Computed values

tetragonal NbTa2W3 (P4/mmm) by PBEsol (remark: without LO-TO splitting) -> highest phonon wavenumber at q = 0 (without LO–TO splitting) 243 1/cm